DFT results

- alpha-aluminum(III) oxide, Ir_i defect, charge -2, spin 1/2, about C1 symmetry, nucleus: Al with 5 O at 1.80 to 2.20 Å, 2.29 Å from the atom with the most spin: PBEsol on HSE06 geometries (remark: a lower, rearranged state exists) e²qQ/h of ²⁷Al -15.1 MHz, Voronoi spin population of the atom 0.017 electrons
- AlN (aluminium nitride), Ga_Al–V_N complex, charge +2, spin 1/2, about Cs symmetry, nucleus: Al with 3 N at 1.83 to 1.84 Å, 3.39 Å from the atom with the most spin, mean of 2 alike: PBEsol on HSE06 geometries e²qQ/h of ²⁷Al 23.8 MHz, Voronoi spin population of the atom 0.175 electrons